Computed values

crystal  space group  functional  calculated E_g [eV]
trigonal K2CrO4  P-3m1, No. 164  HSE06 hybrid DFT  4.57